First-principles data

Compound & System & Theory & Length of the In-C bond before it breaks [Å] \\
\hline
otherwise pristine InP(001)-2×4 in the mixed-dimer model & reaction C2H5* → C2H5(g) (desorption of a radical) at a surface In atom, adjacent to a bare phosphorus site, in-plane cell area 2.77 nm² & r²SCAN+rVV10 & 2.20 \\